Calculated properties

Calculations on solid Hf(C5Me5)(BH4)2Cl (molecular crystal, space group P21/c, 4 formula units per primitive cell, hypothetical packing copied from the Zr analogue) with rev-vdW-DF2 yield a mean Hf-Cl bond length of 2.397 Å, a mean Hf-C bond length of 2.478 Å, a mean Hf-B bond length of 2.315 Å, a shortest intermolecular d(B···H) of 2.83 Å, a shortest intermolecular d(Cl···H) of 2.85 Å and a shortest intermolecular d(C···B) of 3.51 Å.